Q: What does rev-vdW-DF2 give for TiMoSe2S2 (P-6m2) (on the lattice of WMoSe2S2)?
A: The electronic density of states at the Fermi level N(E<sub>F</sub>) is 0.273 states/eV per atom.

Task: estimate the DFT (LDA) result for rutile MoO<sub>2</sub>.
Answer: electronic density of states at the Fermi level N(E<sub>F</sub>) 0.935 states/eV per atom, degree of spin polarisation around E<sub>F</sub> 33.56 % and highest spin moment of any atom 0.843 μ_B

Task: estimate the revTPSS result for Fe3NiN (Pm-3m).
Answer: electronic density of states at the Fermi level N(E<sub>F</sub>) 0.792 states/eV per atom, degree of spin polarisation around E<sub>F</sub> -64.49 % and highest spin moment of any atom 2.407 μ_B

Q: What does revPBE give for cubic SrRuO<sub>3</sub> (Pm-3m)?
A: The electronic density of states at the Fermi level N(E<sub>F</sub>) is 0.531 states/eV per atom, the degree of spin polarisation around E<sub>F</sub> is 5.56 % and the highest spin moment of any atom is 1.001 μ_B.
In the lab, SrRuO3 (perovskite, Pnma) shows an ordered moment of 1.4 μB (for Ru, neutron diffraction).

Q: What does revPBE give for fcc Ni?
A: The electronic density of states at the Fermi level N(E<sub>F</sub>) is 1.689 states/eV per atom, the average Fermi velocity is 2.922 10⁵ m/s, the degree of spin polarisation around E<sub>F</sub> is -78.54 %, the G<sub>H</sub> is 92.22 GPa, the Young's modulus (Voigt–Reuss–Hill average) is 237.8 GPa and the C<sub>11</sub> is 264.4 GPa.
In the lab, it shows a shear modulus of 78 GPa (fcc), a Young's modulus of 199.5 GPa (293 K, unmagnetised, soft) and a C11 of 250 GPa (298 K).

Q: What does DFT-PBEsol give for PbSiGe2 (P3m1)?
A: The electronic density of states at the Fermi level N(E<sub>F</sub>) is 0.231 states/eV per atom and the average Fermi velocity is 4.350 10⁵ m/s.

Q: What does DFT (LDA) give for RuIrGa<sub>2</sub> (P4/mmm) (on the lattice of RuNiGa2)?
A: The electronic density of states at the Fermi level N(E<sub>F</sub>) is 0.430 states/eV per atom and the average Fermi velocity is 5.180 10⁵ m/s.

Q: What does DFT-PBE give for HfVSi2 (Cmmm) (on the lattice of TiVSi2)?
A: The electronic density of states at the Fermi level N(E<sub>F</sub>) is 0.448 states/eV per atom and the average Fermi velocity is 4.251 10⁵ m/s.